Q: What does ωB97M-V/SMD//B3LYP-D4 with no outer waters give for [Zr(C7H3NO4)(OH)2(H2O)2](aq) (pentagonal bipyramidal, singlet, ligand bound by 2 carboxyl O and 1 ring N; ligand, in any protonation state: dipicolinate)?
A: The IAO charge on Zr is 1.71 e, the intrinsic atomic orbital charge on the dipicolinate ligand is -1.17 e, the average IAO charge per water ligand is 0.18 e, the ⟨q_IAO⟩ of the OH ligands is -0.45 e and the most positive H atomic charge (IAO) is 0.442 e.